DFT results

| Compound | Space group | System | Method | Remark | Result |
|---|---|---|---|---|---|
| C2CdN2Se2 | P21/c | - | rVV10 | - | volume per atom 20.5 Å³ per atom |
| ordered In4PbAs0.5P1.5 | Pm | - | GGA-PBEsol | - | elastic Debye temperature θD 219.9 K |
| FePd2Cu | I4/mmm | parallel magnetic moments | DFT-LDA | - | highest spin magnetic moment among all atomic sites 2.990 μ_B |
| MgMoO4 | I41/a | - | PET-MAD-S 1.6 (machine-learned potential) | - | minimum optical phonon frequency ω_min at the Γ point (imaginary modes negative) 90.33 cm^-1 |
| Cu7Pd2 | P-31m | - | EAM (force field) | - | minimum optical phonon frequency ω_min at the Γ point (imaginary modes negative) 69.38 cm^-1 |
| C27H20OSe2 | P-1 | - | rVV10 | - | heat of formation -0.06 eV per atom |
| Sc2Te | P63mc | - | SCAN | - | DOS near EF (about ±0.2 eV) 1.335 states/eV per atom |
| Hf3B2 | P4/mbm | same cell size and shape as Ta3B2 | r2SCAN meta-GGA | - | calculated electronic band gap 0.00 eV |
| MgScTa | I4mm | - | GGA-PBEsol | - | volume per atom 20.3 Å³ per atom |
| La3Zn4Si2 | P-62m | - | OFR2 | - | DOS near EF (about ±0.2 eV) 0.542 states/eV per atom |
| ordered In0.75Ga0.25S | Cm | under biaxial strain of -2% in the (100) plane | TPSSh | - | calculated minimum direct energy gap 1.990 eV |
| Ge2Te3 | P-31m | [0001] axis strained uniaxially by +1% | rev-vdW-DF2 | - | DOS near EF (about ±0.2 eV) 0.443 states/eV per atom; elastic strain energy 0.224 meV atom⁻¹; uniaxial stress (+ tensile, − compressive) 0.280 GPa |
| CoZr4N5 | I4/m | - | HSE06 hybrid DFT | not the ground state | magnetization M 0.23 Bohr magnetons per atom |
| KLiZnO2 | C2/m | [001] axis strained uniaxially by +1.2% | SevenNet-l3i5 (machine-learned potential) | - | volume per atom 13.5 Å³ per atom |
| ordered PbZr0.5Ti0.5N2 | P4mm | same cell size and shape as Ba2ZrTiN4 | r2SCAN meta-GGA | - | hole effective mass (harmonic mean over directions) 0.335 mₑ |
| NiPd3InSn | P3m1 | - | HSE06 hybrid DFT | - | DOS near EF (about ±0.2 eV) 0.333 states/eV per atom |